Within r²SCAN+D3(BJ), ordered TiPtS$_{0.5}$Se$_{3.5}$ [P3m1, #156] is found to have a density of states N(E) averaged over approximately E$_F$ ± 0.4 eV of 0.307 states/eV per atom.
HfZr2Pd [P4/mmm] was studied in HSE06, where its density of states N(E) averaged over approximately E$_F$ ± 0.4 eV equals 0.790 states/eV per atom.
HfTa4Nb2C7 [C2/m] was studied in PBEsol, where its density of states N(E) averaged over approximately E$_F$ ± 0.4 eV equals 0.310 states/eV per atom.
Within TPSS, a neutral Sc interstitial in Sc8Se [P-62m] (27-atom cell) is found to have a density of states N(E) averaged over approximately E$_F$ ± 0.4 eV of 1.230 states/eV per atom.
A neutral F monovacancy (site 1 of 2) in F$_3$N$_2$OSr$_6$ [C2/m, #12] (36-atom simulation cell) was studied in r2SCAN, where its density of states N(E) averaged over approximately E$_F$ ± 0.4 eV equals 0.252 states/eV per atom.
Within LDA, a neutral Ge monovacancy in Ge$_2$SbSe$_3$Y$_6$ [P$\bar{1}$, #2] (36-atom simulation cell) is found to have a density of states N(E) averaged over approximately E$_F$ ± 0.4 eV of 0.315 states/eV per atom.
W incorporated on the Zr sublattice in Al$_5$Ni$_2$Zr [I4/mmm, #139] (sublattice concentration 1/5) was studied in MS0, where its density of states N(E) averaged over approximately E$_F$ ± 0.4 eV equals 0.286 states/eV per atom.
Ni incorporated on the Co sublattice (13-fold site) in Co$_3$Ti$_5$ [P4/mmm, #123] (sublattice concentration 1/12) was studied in r2SCAN, where its density of states N(E) averaged over approximately E$_F$ ± 0.4 eV equals 0.779 states/eV per atom, its near-E$_F$ spin polarization equals 15.50 %, its total spin moment per cell equals 7.446 μB and its largest single-site spin moment (m$_{max}$) equals 1.370 μB.
A neutral In monovacancy (site 2 of 4) in In$_4$N$_3$P [P3m1, #156] (32-atom simulation cell) was studied in HSE06, where its density of states N(E) averaged over approximately E$_F$ ± 0.4 eV equals 0.207 states/eV per atom.
Ag incorporated on the Ir sublattice in AuIrTi [C2/m, #12] (sublattice concentration 1/12) was studied in PBEsol, where its density of states N(E) averaged over approximately E$_F$ ± 0.4 eV equals 0.592 states/eV per atom.
Within LDA, Li2AuSn2 [Fddd] is found to have a density of states N(E) averaged over approximately E$_F$ ± 0.4 eV of 0.257 states/eV per atom.
Cd incorporated on the Ca sublattice (14-fold site) in Ca$_5$Ga$_2$Mg [Fmmm, #69] (sublattice concentration 1/20) was studied in PBEsol, where its density of states N(E) averaged over approximately E$_F$ ± 0.4 eV equals 0.849 states/eV per atom.